* Zn₂CaPAs (space group P3m1): MACE-MPA-0 (machine-learned potential) lowest optical phonon at the zone centre (negative if imaginary) 76.44 cm⁻¹